First-principles data

At the the study of a defect in DD-RSH-CAM (with r2SCAN+rVV10's lattice and size correction) level, interstitial H (H(i)) in RbCdBO3 (P213, no. 198) shows a formation energy of interstitial H⁺ with the Fermi level at the valence band maximum (DD-RSH-CAM, H2 gas reference) of -2.64 eV.

At the HSE06 level, BeSi2CN2 (Cmc21, no. 36) shows an E_form of -0.92 eV atom⁻¹.

According to r2SCAN, Ni24Zn8N7 (Pm-3m, no. 221) has an atomic volume of 10.4 Å³/atom.

According to the study of a defect (r2SCAN+rVV10, against HSE06's band edges, with one trapped carrier's self-interaction removed), P on S's site in wurtzite ZnS (P63mc) has a defect formation energy E_f (EF at midgap, most favorable chemical potentials) of 0.55 eV.

At the r2SCAN, against HSE06's band edges level, a substitutional F impurity at the O site (FO) in MgHf(BO3)2 (R-3, no. 148) shows a defect donor level below the conduction band edge of 1.35 eV and an energy depth of the deepest F-related level of 1.35 eV.

According to r2SCAN, Zr2TiO6 (P321, no. 150) has an E_form of -3.57 eV atom⁻¹.

According to HSE06, ErY2CuO6 (P1, no. 1) (remark: 4f levels left out) has a theoretical smallest valence-to-conduction band separation at the same k-point of 2.50 eV.

At the r2SCAN level, Li2In2W3TeO16 (P2, no. 3) shows a ρ of 7.04 g/cc, a signed distance to the hull of all other phases (positive above) of 3 meV per atom and a cohesion energy of 5.38 eV atom⁻¹.

According to r2SCAN, a neutral H monovacancy (v(H)) in LuV31C31H (C2/m, no. 12) (H-rich) has a formation energy E_f of 0.08 eV.

At the r2SCANh level, ZnSc2Se4 (Pnma, no. 62) shows a net magnetic moment μ of 0.00 Bohr magnetons per atom.

At the r2SCAN+D4 level, Ga2SbSe (P-3m1, no. 164) shows an E_form of -0.34 eV atom⁻¹.

According to r2SCAN, AgNb2O6 (Immm, no. 71) has an E_form of -2.23 eV atom⁻¹.